Computed values

LaSb(100)/Nb₂GaC(0001) interface, coincidence cell 3 by r2SCAN+rVV10 => work of separation (WoS) 2.35 J/m^2, minimum atom–atom distance between film and substrate 2.73 angstrom, work function difference (film minus the substrate) -0.929 eV
C2/m Nb2Se(001) on P63/mmc Ru(10-10) by r2SCAN+rVV10 => work of separation (WoS) 2.91 J/m^2, minimum atom–atom distance between film and substrate 2.40 angstrom, work function difference (film minus the substrate) -1.27 eV
Al(100)/ZrRh₃(100) interface, coincidence cell 4 by r2SCAN+rVV10 => work of separation (WoS) 5.87 J/m^2, minimum atom–atom distance between film and substrate 2.47 angstrom, work function difference (film minus the substrate) -0.467 eV
hexagonal MoS₂(0001)/AlF₃(0001) interface by r2SCAN+rVV10 => work of separation (WoS) 0.173 J/m^2, minimum atom–atom distance between film and substrate 3.01 angstrom, interfacial dipole shift 0.0270 eV
Pm-3m CsHgF3(110) on I-42d CuInS2(110) by r2SCAN+rVV10 => work of separation (WoS) 0.905 J/m^2, minimum atom–atom distance between film and substrate 2.05 angstrom, interfacial dipole shift 0.243 eV
Bi₂OS₂(001)/BaMoO₄(001) interface by r2SCAN+rVV10 => work of separation (WoS) 0.534 J/m^2, minimum atom–atom distance between film and substrate 2.83 angstrom, interfacial dipole shift 0.206 eV
RuSi(110)/GaP(110) interface by r2SCAN+rVV10 => work of separation (WoS) 1.89 J/m^2, minimum atom–atom distance between film and substrate 2.29 angstrom, interfacial dipole shift 0.749 eV
Hf(0001)/YZn(111) interface by r2SCAN+rVV10 => work of separation (WoS) 2.89 J/m^2, minimum atom–atom distance between film and substrate 2.76 angstrom, work function difference (film minus the substrate) 0.818 eV
Re(10-11)/SeO₂(100) interface by r2SCAN+rVV10 (remark: this method failed a lab check: work of separation) => work of separation (WoS) 3.82 J/m^2
Ni₃P(100)/CsH(100) interface, coincidence cell 2 by r2SCAN+rVV10 (remark: this method failed a lab check: work of separation) => work of separation (WoS) 1.35 J/m^2
In(001)/PmPo(100) interface by r2SCAN+rVV10 => work of separation (WoS) 1.24 J/m^2, minimum atom–atom distance between film and substrate 3.34 angstrom, work function difference (film minus the substrate) 0.704 eV
LaBi(100)/RuAl(100) interface by r2SCAN+rVV10 => work of separation (WoS) 3.05 J/m^2, minimum atom–atom distance between film and substrate 2.54 angstrom, work function difference (film minus the substrate) -0.592 eV
Au(111)/Ba₄Sb₂O(001) interface by r2SCAN+rVV10 (remark: this method failed a lab check: work of separation) => work of separation (WoS) 1.16 J/m^2
I4/mmm In(101) on P63/mmc Cd(0001) by r2SCAN+rVV10 => work of separation (WoS) 0.881 J/m^2, minimum atom–atom distance between film and substrate 3.03 angstrom, work function difference (film minus the substrate) -0.0175 eV
R-3c LaAlO3(11-20) on Fd-3m Ca2Nb2O7(110) by r2SCAN+rVV10 => work of separation (WoS) 0.850 J/m^2, minimum atom–atom distance between film and substrate 1.89 angstrom, interfacial dipole shift 1.04 eV
Mn₂Au(001)/HfSi₂(010) interface by r2SCAN+rVV10 => work of separation (WoS) 3.32 J/m^2, minimum atom–atom distance between film and substrate 2.33 angstrom, work function difference (film minus the substrate) -1.51 eV
P63/mmc Zr(10-10) on P-3m1 BaMg2As2(10-11), fit 3 by r2SCAN+rVV10 (remark: this method failed a lab check: work of separation) => work of separation (WoS) 1.41 J/m^2
R-3m MoB2(10-11) on Fm-3m LaBi(100) by r2SCAN+rVV10 => work of separation (WoS) 2.10 J/m^2, minimum atom–atom distance between film and substrate 2.54 angstrom, work function difference (film minus the substrate) 0.518 eV
P21 Te2O5(001) on Ima2 Ca2Ga2O5(010) by r2SCAN+rVV10 => work of separation (WoS) 1.35 J/m^2, minimum atom–atom distance between film and substrate 1.91 angstrom, interfacial dipole shift 0.174 eV
Nb-terminated Nb₂AlC(0001) with a W(110) overlayer by r2SCAN+rVV10 => interfacial cleavage energy 5.79 J/m^2, effective work of adhesion min(W_sep, 2γ_metal) 5.79 J/m^2, contact angle θ 61.3 deg, metal–substrate distance 2.43 angstrom
Pna21 BiInO3(010) on C2/m BaBiO3(10-1) by r2SCAN+rVV10 => work of separation (WoS) 1.50 J/m^2, minimum atom–atom distance between film and substrate 2.16 angstrom, interfacial dipole shift 0.721 eV
I4/mmm In(110) on P6422 TaSi2(10-10), fit 2 by r2SCAN+rVV10 => work of separation (WoS) 2.06 J/m^2, minimum atom–atom distance between film and substrate 2.86 angstrom, work function difference (film minus the substrate) 0.0920 eV
Fm-3m Al(100) on P-6m2 MoP(10-10), fit 3 by r2SCAN+rVV10 => work of separation (WoS) 2.25 J/m^2, minimum atom–atom distance between film and substrate 2.32 angstrom, work function difference (film minus the substrate) -0.955 eV
Cu₂GeS₃(010)/BaSnO₃(110) interface by r2SCAN+rVV10 => work of separation (WoS) 1.07 J/m^2, minimum atom–atom distance between film and substrate 1.66 angstrom, interfacial dipole shift 0.550 eV